Computed values

4H-SiC, complex formed by a carbon vacancy and substitutional oxygen on the carbon site, 4H polytype, charge +2, on the C site with 4 Si at 1.89 Å and the C site with 4 Si at 1.88 to 1.90 Å, atom: O with 3 Si at 1.83 to 1.86 Å, part of the defect; PBEsol ΔSCF on r2SCAN geometries (remark: such values missed their lab check); core-level O 1s binding-energy shift (relative to O on C's site at charge +2): -0.40 eV
parallel-stacked bilayer BN (Ab Bc registry), stacking listed bottom to top, anions in uppercase; HSE06-D3(BJ) on r2SCAN+rVV10 geometries (remark: not checked against measurements); electrostatic potential step (vacuum above minus below): 109.2 mV
amorphous indium gallium zinc oxide with an atomic ratio of In:Ga:Zn = 1:4:1, O atom (bonded to 3 Ga and 1 Zn at 1.94 to 2.31 Å), defect-free, melt-quenched sample 1; HSE06 on r2SCAN geometries (remark: such values missed their lab check; a learned potential made the glass); quadrupole coupling C_Q of ¹⁷O: 3.01 MHz
Pt2Al3 [P-3m1], Pt-rich by 0.2 at.%; PBEsol + transition-state theory with r2SCAN vibrations (remark: the same calculation in r2SCAN missed its lab check on diffusion in compounds; a lower path may exist); Arrhenius activation energy at 300 °C of the net-transport (not tracer) diffusivity of whole formula units (along c): 3.06 eV; log10 of the net-transport (not tracer) diffusivity of whole formula units in cm²/s at 100 °C (along c): -43.0; log10 of the net-transport (not tracer) diffusivity of whole formula units in cm²/s at 300 °C (along c): -29.3; log10 of the net-transport (not tracer) diffusivity of whole formula units in cm²/s at 400 °C (along c): -25.3